Simulation summary

| compound | symmetry | theory | result |
|---|---|---|---|
| Ti3BiTe | P21/m | r²SCAN | atomic volume 22 A^3/atom |
| ordered MgTe₀.₅Se₀.₅ | R3m | HSEsol | theoretical band gap E_g 2.5 eV |
| Hg₈In | C2/m | vdW-DF-cx | mass per unit volume 12.99 g/cm3; energy relative to the most stable decomposition products 2 meV/atom; total DOS at the Fermi energy 0.28 per eV per atom |
| RbKSbF₅ | Cmcm | HSE | magnetic moment per atom 0.0 μB per atom |
| Li3AgGe | Cmcm | r2SCAN+rVV10 | plasma frequency along the a axis 5.92 eV; plasma frequency ω_p along b 3.57 eV; plasma frequency ω_p along c 4.74 eV; maximum directional plasma frequency ω_p,max 5.92 eV |
| Sr₂Pd₂Ge | Fdd2 | r²SCAN | magnetic moment per atom 0.0 μB per atom |
| LiIn5O8 | F-43m | Boltzmann equation in r2SCAN | relative coherence contribution to the lattice thermal conductivity at 300 K (BTE, r2SCAN) 2.86 %; ratio of maximum to minimum directional lattice thermal conductivity at 300 K from the Boltzmann transport equation with the r2SCAN functional 1.00; lattice thermal conductivity along the least conductive direction at 300 K (BTE, r2SCAN) 11.72 W/(m K); average frequency-normalised phonon linewidth at 300 K (Boltzmann transport, r2SCAN) 1.45 %; avg. lattice thermal conductivity (LTC) at 300 K with the r2SCAN meta-GGA 11.7 W/(m K) |
| Nowotny–Juza lithium zinc arsenide | - | derived from AMSET without the carriers' screening of phonons (r2SCAN's bands fitted to HSE06's, with spin-orbit coupling), and from the phonons' Boltzmann equation (r2SCAN+rVV10) | peak p-type ZT at 600 K with the lattice thermal conductivity scaled from 300 K 0.265 |